Computed values

formula & space group & case & method & energy of cleavage [J/m2] \\
\hline
In$_2$SeS & R3m & 2D sheet, 3 layers & PBE+D3(BJ) & 0.31 \\